First-principles data

## cubic Pr2O3 (110)/cubic ZnGa2O4 (110)
r²SCAN+rVV10 results
interfacial work of separation: 1.99 J/m^2
shortest interatomic distance across the interface: 1.85 Å
interface dipole Δ: -2.44 eV

## orthorhombic PtSi (101)/hexagonal C (0001)
r²SCAN+rVV10 results
interfacial work of separation: 0.431 J/m^2
shortest interatomic distance across the interface: 3.36 Å
work function of PtSi minus that of C: 0.822 eV

## rhombohedral LaAlO3 (10-14) on tetragonal CuGaSe2 (110)
r²SCAN+rVV10 with HSE06 band edges results
valence-band offset (LaAlO3 minus CuGaSe2): -3.27 eV
conduction-band offset (LaAlO3 minus CuGaSe2): 0.605 eV

## face-centered cubic Pt (100)/tetragonal AgAlSe2 (110)
r²SCAN+rVV10 results
shortest interatomic distance across the interface: 2.41 Å
interface dipole Δ: 1.20 eV

## SiO2/OsTi interface
r²SCAN with HSE06 band edges results
remark: a learned potential made the glass; doubtful
p-type SBH: 5.39 eV

## F-43m AlAs(110) on Immm LiC(101)
r²SCAN+rVV10 with HSE06 band edges results
valence-band offset (AlAs minus LiC): 2.02 eV
conduction-band offset (AlAs minus LiC): -0.641 eV

## Pn-3m Ag2O(100) on P63/mmc InSe(0001)
r²SCAN+rVV10 results
interfacial work of separation: 0.645 J/m^2
shortest interatomic distance across the interface: 2.68 Å
interface dipole Δ: 0.294 eV

## BN/GaS bilayer
r²SCAN+rVV10 with HSE06 band edges results
conduction-band offset (BN minus GaS): 2.45 eV

## Pm-3m ScPt(110) on Pcca BiGaO3(001)
r²SCAN+rVV10 with HSE06 band edges results
remark: this method failed a lab check: a barrier's change between two metals on one substrate
n-type SBH: 0.363 eV
p-type SBH: 2.58 eV

## Im-3m Fe(100) on R-3m CuCrO2(1-102)
r²SCAN+rVV10 with HSE06 band edges results
remark: this method failed a lab check: a barrier's change between two metals on one substrate
n-type SBH: 1.23 eV
p-type SBH: 2.03 eV

## HfO2/Tl3Co interface
r²SCAN with HSE06 band edges results
remark: a learned potential made the glass; doubtful
p-type SBH: 3.99 eV

## cubic SrTl (111)/trigonal Er2O2Se (0001)
r²SCAN+rVV10 results
shortest interatomic distance across the interface: 2.49 Å
interface dipole Δ: 0.799 eV

## tetragonal SrS2 (100)/TiO2 (100) [P42/mnm]
r²SCAN+rVV10 results
interfacial work of separation: 0.767 J/m^2
shortest interatomic distance across the interface: 2.39 Å
interface dipole Δ: -1.39 eV

## Cmcm ZrSi(010) on Fm-3m CsH(110)
r²SCAN+rVV10 results
remark: this method failed a lab check: work of separation
interfacial work of separation: 0.638 J/m^2

## Pb(111) on ZrSiO4(101) (zircon structure)
r²SCAN+rVV10 with HSE06 band edges results
n-type SBH: 2.66 eV

## tetragonal Mg2Ir5GaB2 (space group #127)
DFT (r2SCAN) results
work of adhesion at the interface with Cu(111) calculated with the r2SCAN functional: 3.01 J/m^2
wetting ratio Wad/2γ with Cu(111) (r²SCAN): 0.959

## monoclinic YTaO4 (11-1) on monoclinic TaON (111)
r²SCAN+rVV10 with HSE06 band edges results
valence-band offset (YTaO4 minus TaON): -1.45 eV
conduction-band offset (YTaO4 minus TaON): 1.10 eV

## cubic NbN (100)/cubic LiI (100)
r²SCAN+rVV10 results
shortest interatomic distance across the interface: 2.00 Å
interface dipole Δ: -0.131 eV

## cubic Rb2PtCl6 (110) on cubic MgTe2 (110), fit 2
r²SCAN+rVV10 with HSE06 band edges results
valence-band offset (Rb2PtCl6 minus MgTe2): -2.55 eV
conduction-band offset (Rb2PtCl6 minus MgTe2): -1.28 eV

## orthorhombic NbNiB3 (space group #63)
DFT (r2SCAN) results
remark: the magnetic order is undecided
largest local moment: 0.14 Bohr magnetons
saturation magnetisation μ_0M_s: 0.05 T
abs((N_↑ − N_↓)/(N_↑ + N_↓)) at EF: 50 %
E(lowest non-FM order) − E(FM): 3 meV per magnetic atom

## P63/mmc Zn(0001) on P4/nmm BaZrN2(001)
r²SCAN+rVV10 results
remark: this method failed a lab check: work of separation
interfacial work of separation: 1.00 J/m^2

## cubic BaTiO3
DFT (r2SCAN) results
formation energy per atom: -3.41 eV/atom
lab value: BaTiO3 (P4mm): formation enthalpy = -1659.8 kJ/mol (298 K)

## orthorhombic Ni2Si (100)/low-BaSi2O5 (100) interface
r²SCAN+rVV10 with HSE06 band edges results
remark: this method failed a lab check: a barrier's change between two metals on one substrate
n-type SBH: 2.65 eV
p-type SBH: 4.03 eV

## Fm-3m CeO2(111) on Pmn21 Ag3PSe4(010)
r²SCAN+rVV10 with HSE06 band edges results
valence-band offset (CeO2 minus Ag3PSe4): -1.94 eV
conduction-band offset (CeO2 minus Ag3PSe4): 0.211 eV